We ran PET-OMAD-S (machine-learned potential) on the (010) surface plane of monoclinic NaLaGa₈ in C2/m (4.4-Å-thick slab) and found that its surface energy is 0.70 J/m².
We ran SCAN on the (110) surface plane of zinc-blende aluminum arsenide in F4̄3m (18.2-Å-thick slab) (remark: doubtful: it includes the strain energy of another functional's geometry) and found that its surface energy is 0.87 J/m².
When the (001) surface plane of monoclinic BaSeS₃ in P2₁/m (13.6-Å-thick slab) is calculated with PBEsol+D3(BJ) (remark: doubtful: it includes the strain energy of another functional's geometry), the surface energy is 0.42 J/m².
When the (11-20) surface of BAlNP in R3m (9.5 Å film) is calculated with PBEsol, the surface energy is 1.63 J/m².
When the (001) surface plane of monoclinic SnGe₂O₆ in C2/c (10.6-Å-thick slab) is calculated with r²SCAN, the surface energy is 1.50 J/m².
When the (010) surface of Fe2Co in Fmmm (7.9 Å film) is calculated with PBEsol, the surface energy is 2.72 J/m².
When the (101̄0) surface plane of dhcp aluminum (7.4-Å-thick slab) is calculated with PBE, the surface energy is 0.84 J/m². In experiments on Al (fcc, Fm-3m), the mean surface energy is 1.14 J/m².
We ran PBEsol on the (0001) surface of GaInO3 in R-3 (4.7 Å film) and found that its surface energy is 1.27 J/m².
When the (100) surface plane of orthorhombic CrCS in Pmn2₁ (7.2-Å-thick slab) is calculated with WC (remark: doubtful: it includes the strain energy of another functional's geometry), the surface energy is 1.01 J/m².
When the (010) surface plane of monoclinic SnGe₂SeTe₂ in Cm (4.2-Å-thick slab) is calculated with PBE, the surface energy is 0.13 J/m².
We ran PBE on the (001) surface of Al4GeO8 in C2/m (7.6 Å film) and found that its surface energy is 1.28 J/m².
When the (001) surface of K2NiF4-type Ba2RuO4 in I4/mmm (13.3 Å film) is calculated with PBEsol, the surface energy is 0.45 J/m².